| Formula | System | Method | Remark | Bader charge on the attacked Ti atom [e] | AIM charge on the departing oxygen atom [e] |
|---|---|---|---|---|---|
| amorphous phase of TiO$_{2}$ | reaction Ti-O + H2S → Ti-SH + H-O of one molecule with one Ti-O bond, before the molecule arrives at one representative 1.96 Å Ti–O bond, attacked Ti coordinated by 6 O, leaving O by 3 Ti at 99° and 102° to that bond | r2SCAN+rVV10 | a learned potential made the glass | 2.30 | -1.17 |